AlY₃O₆ in Cm, No. 8 was studied in MACE-MPA-0 (machine-learned potential), where its K0 equals 76 GPa.
beta-GaS in P63/mmc was studied in DFT-LDA, where its K0 equals 39 GPa. Experiment gives GaS (P63/mmc) a bulk modulus of 37 GPa.
Al₂In₂SbAs₃ in Pm, No. 6 was studied in PET-OMat-S (machine-learned potential), where its K0 equals 52 GPa.
Within PET-OMat-S (machine-learned potential), Sc₃BSn in Pm-3m, No. 221 is found to have a K0 of 88 GPa.